Simulation summary

* bixbyite diindium trioxide (space group Ia-3), Ni replacing In, charge -1, spin 1, on the In site with 6 O at a mean 2.18 Å, about S6 symmetry, nucleus: In with 6 O at 2.15 to 2.23 Å, 3.3 Å from the atom with the most spin, mean of 6 alike: PBEsol on HSE06 geometries quadrupole coupling eQVzz/h of ¹¹⁵In -97.3 MHz, net spin on the atom (in its Voronoi cell) -0.002 electrons
* indium gallium zinc oxide (space group P2/m), interstitial O, Ga and Zn ordered in rows, charge +1, spin 1/2, about Cs symmetry, nucleus: In with 6 O at 2.09 to 2.27 Å, 2.99 Å from the atom with the most spin, mean of 2 alike: DD-PBE0 on HSE06 geometries (remark: the state is in doubt) quadrupole coupling eQVzz/h of ¹¹⁵In 189 MHz, net spin on the atom (in its Voronoi cell) 0.004 electrons